Simulation summary

| Compound | Space group | Case | Method | net spin moment [μB/atom] |
|---|---|---|---|---|
| Fe2CoPt2Cu3 | Pmm2 | - | PW91 | 1.04 |
| KCuVN2 | P-4m2 | -1% uniaxial strain along [110] | PBEsol | 0.15 |